Computed values

Compound	Space group	Case	Functional	Result
Ag3PO4	P-43n	(110)-oriented surface	r2SCAN meta-GGA	VBM depth below vacuum 5.30 eV
RuSi15C16	P3m1	-	r2SCANh	calculated bandgap energy 1.52 eV
NaGeB3	Amm2	-	DD-r2SCANH with spin-orbit coupling	calculated bandgap energy 1.24 eV
LaRh6GeAs3	P-6m2	-	r2SCAN meta-GGA	density 10.03 g/cm³; energy above the lowest-energy combination of other phases -6 meV per atom; cohesive energy (E_coh) 5.25 eV per atom; DOS(EF) 0.50 per eV per atom